Computed values

crystal & system & functional & remark & result \\
\hline
gallium dangling bond back-bonded to three nitrogen atoms near the interface of SiO2 with the (1-100) surface of GaN & 0.7 Å into the GaN from interface 2, total charge 0, reaction: Ga• + H2O → Ga-OH + H & r2SCAN+rVV10 & one path at one site in one model; a doubtful saddle; no saddle lies above both ends; not checked against measurements & energy at the top of the minimum-energy path relative to the unreacted neutral dangling bond and isolated H2O 1.01 eV \\
Si0.5Ge0.5(001)/SiO2 interface with Si0.5Ge0.5 pseudomorphically strained to Si & Si dangling bond (backed by two Si and one Ge, a centre of the Pb family) near the interface, 0.9 Å into the Si0.5Ge0.5 from interface 1, total charge 0, reaction: Si• + H2O → Si-OH + H & HISS & one path at one site in one model; the bonds that change differ from those named; the released atom ends up bonded, not free; may include a change elsewhere in the stack; not checked against measurements & energy at the top of the minimum-energy path relative to the unreacted neutral dangling bond and isolated H2O 0.96 eV; final-state energy, E_FS, with the bare neutral dangling bond and H2O in the gas phase as the energy zero -0.37 eV \\